{"formula": "atomic helium (one atom) on freestanding 1L 1H-MoS2 with one vacancy in the top S sublayer", "xc": "RPBE-D3(0) on r2SCAN+rVV10 geometries", "remark": "r2SCAN+rVV10 missed its lab check on the few such cases measured", "adsorption energy (in its physisorption well on the upper side, negative if bound) [eV]": -0.031}
{"formula": "α-quartz SiO2", "case": "C_{Si} defect, charge -1, spin 1/2, about C1 symmetry, nucleus: O with 1 C at 1.36 Å and 1 Si at 1.63 Å, 1.36 Å from the atom with the most spin, the higher in isotropic coupling's size of 2 such", "xc": "DD-PBE0 on HSE06 geometries", "remark": "this charge is never the stable one", "¹⁷O A_iso [MHz]": -7.46, "¹⁷O anisotropic hfi parameter (A∥ − a)/2 [MHz]": -16.8, "e²qQ/h for ¹⁷O [MHz]": -9.31, "Voronoi spin population of the atom [electrons]": 0.083}
{"formula": "Al2O3/In0.5Ga0.5As(110)", "case": "mean line of the regular As atoms inside the In0.5Ga0.5As in a stack", "xc": "HSE06 ΔSCF", "remark": "one small model of the interface; the alloy is an ordered stand-in", "As 3d ΔBE, solid (vs. In0.5Ga0.5As VBM) minus AsH3 gas (vs. vacuum level) [eV]": -8.47}
{"formula": "reaction H2O* + I* → HI* + OH* on Si-terminated Mo3Si(110)", "xc": "r2SCAN+rVV10//rev-vdW-DF2", "remark": "not checked against measurements", "energy of reaction with all species adsorbed separately [eV]": 0.77}
{"formula": "bare Cu(111)", "case": "reaction RuO4 → RuO4* (between the inhibitors) at a full inhibitor layer of butanoic acid (bound by nPrCOOH → C4H7O2* + ½ H2; 6.1 per nm²), less one molecule per cell,, 1.48 nm² cell", "xc": "r2SCAN+rVV10", "remark": "not checked against measurements; the inhibitors move aside, over an unknown barrier; the top may be a constrained point on the way into the layer", "saddle-point energy relative to the isolated reactants [eV]": -0.84}
{"formula": "the gas-phase reaction [Ga(NEtMe)]2 → 2 Ga(NEtMe)", "xc": "a collision-limit estimate on ωB97M-V//PBE0-D3(BJ)", "remark": "not checked against measurements", "log10(k∞,max/s⁻¹) at 200 °C": 10.0, "log10(k∞,max/s⁻¹) at 300 °C": 11.7, "log10(k∞,max/s⁻¹) at 400 °C": 12.8}
{"formula": "bare rutile TiO2(110)", "case": "ordered monolayer of the phosphonic acid C8H19O3P (R-PO(OH)2 → RPO3H* + H*, R = octyl, H* on a surface anion), 3.49 molecules per nm², 2 per cell", "xc": "BEEF-vdW on rev-vdW-DF2 geometries", "remark": "not checked against measurements; sensitive to the slab's thickness; protons moved, so the layer isn't quite the equation's product", "grafting energy per molecule from the vapour onto the ungrafted surface (favourable when negative) [eV]": -2.21}
{"formula": "gas-phase ion-pair formation e⁻ + Co(MeCp)2 → Co(MeCp)⁺ + MeCp⁻ + e⁻", "xc": "B2GP-PLYP-D3(BJ)//ωB97X-D3(BJ)", "remark": "not checked against measurements", "thermodynamic threshold energy at 0 K [eV]": 9.03}